First-principles data

o-hafnium oxide (Pca2_1), defect pair of an yttrium-for-hafnium substitution and a lanthanum-for-hafnium substitution, charge -1, spin 1/2, about C1 symmetry, nucleus: O with 3 Hf at 2.11 to 2.24 Å and 1 La at 2.43 Å, 4.59 Å from the atom with the most spin; hybrid DFT (HSE06) (remark: this charge is never the stable one; the electron may be partly the host's own); site-projected net spin of p character (PAW sphere): 0.013 electrons